Within r2SCAN on r2SCAN+rVV10 geometries, a Ga atom (in C4H11GaN2; bonded to 2 N, and to 2 O of the surface) of the adsorbed product of the step O-Ga(NMe2)2* + H → O-Ga(NMe2)(NMeCH2)* + H2 (earlier: Ga(NMe2)3 monomer binds at O-H and loses NMe2 as HNMe2) on α-cristobalite SiO2(101) surface with 4.9 single silanol groups per nm² (surface concentration Γ = 0.61 nm⁻²) (remark: the product may have lower forms) is found to have a Bader atomic charge q(Ga) in the electronic ground state of 1.79 e, a Ga Bader charge (core-hole state, incl. hole charge) of 2.14 e and a gain in QTAIM electron population of the adsorbate due to the core hole (exaggerates the charge transfer) of 0.26.
Vacancy-assisted Ga migration in cubic Mo3Si in Pm-3n (substitutional on the Mo site, paired with V_Mo) was studied in r²SCAN, where its q_Bader(Ga) at the transition state equals -0.12 e, its μ(Ga) at the transition state equals 0 Bohr magnetons, its relaxation volume at the saddle point equals -3.1 Å³, its minimum Ga-Mo distance at the transition state equals 2.47 Å and its minimum Ga-Si distance at the transition state equals 2.54 Å.
Within r²SCAN, a phosphorus–gallium divacancy in 3C-GaP (charge state -2) is found to have a ⟨q_Bader⟩ over 2 Ga atoms at 2.6 Å from the defect centre of 0.55 e, a ⟨q_Bader⟩ over 2 P atoms at 2.7 Å from the defect centre of -0.69 e, a Bader atomic charge at a single P site (distance to defect centre: 2.8 Å) of -0.70 e, a Bader atomic charge at a single Ga site (distance to defect centre: 3.2 Å) of 0.71 e, a ⟨q_Bader⟩ over 2 P atoms at 3.8 Å from the defect centre of -0.79 e and a ⟨q_Bader⟩ over 2 Ga atoms at 3.9 Å from the defect centre of 0.77 e.
Si on Sb's site next to a vacancy of Sb in zinc-blende GaSb in F-43m (charge 0, atom: Ga with 1 Si at 2.39 Å and 2 Sb at 2.64 Å, 2.4 Å from the defect) was studied in r²SCAN, where its ground-state q_Bader(Ga) equals 0.24 e and its change in Ga Bader charge relative to the perfect crystal equals -0.07 e.
Within r2SCAN on r2SCAN+rVV10 geometries, a surface Ga atom (bonded to 3 N, and to Cl of the adsorbate; 0.1 Å below the adsorbate-free surface's top heavy atom; one of 2 alike) beside intact adsorbed ZrCl4 on bare GaN(10-10) (coverage 1.01 per nm²) is found to have a Bader atomic charge q(Ga) in the electronic ground state of 1.60 e and a Ga Bader charge (core-hole state, incl. hole charge) of 1.88 e.
Within r²SCAN, a Ti atom occupying a Ga lattice site complexed with a N atom occupying an O lattice site in beta-Ga2O3 (charge 0, on the O site with 3 Ga at 1.84 to 1.94 Å and the Ga site with 6 O at 1.94 to 2.07 Å, atom: Ga with 1 N at 1.85 Å and 3 O at 1.85 to 1.88 Å, 1.9 Å from the defect) is found to have a ground-state q_Bader(Ga) of 1.84 e and a change in Ga Bader charge relative to the perfect crystal of -0.07 e.
Within r2SCAN+rVV10, Ga single atom on a free-standing 1H-WSe2 monolayer with a single O-for-Se substitution in the top Se layer (binding site reached from above the sheet) is found to have a q_Bader(Ga) of 0.73 e and a nearest-neighbour Ga–O distance of 2.03 Å.
A Ga atom occupying an Al lattice site complexed with a B atom occupying an Al lattice site in 2H-AlN (charge 0, atom: Ga with 4 N at 1.92 to 1.99 Å, part of the defect) was studied in r²SCAN, where its ground-state q_Bader(Ga) equals 1.59 e.
Within r²SCAN, a B atom occupying a Ga lattice site complexed with an As antisite on the Ga site in zinc-blende GaAs in F-43m (charge state 0) is found to have a Bader atomic charge at a single Ga site (distance to defect centre: 6.3 Å) of 0.66 e.
Within r2SCAN on r2SCAN+rVV10 geometries, a Ga atom (in C2H6Ga; bonded to 2 C, and to 2 Cl of the surface) of reacted GaMe3 (split into C2H6ClGa (with Cl from the slab, on Cl) and CH3 (on Ge)) on dimerized (100) surface of Si0.5Ge0.5 with (2×1) periodicity and one chlorine atom adsorbed on each dimer atom (surface concentration Γ = 0.82 nm⁻²) (remark: one random arrangement of the alloy; other products may be lower) is found to have a Bader atomic charge q(Ga) in the electronic ground state of 1.34 e, a Ga Bader charge (core-hole state, incl. hole charge) of 1.60 e and a gain in QTAIM electron population of the adsorbate due to the core hole (exaggerates the charge transfer) of 0.33.